With r²SCAN, we obtain for SrVSe3 (No. 4) a crystal density of 4.97 g cm⁻³, a formation energy with respect to competing phases of 117 meV per atom and a cohesive energy of the solid of 4.16 eV atom⁻¹.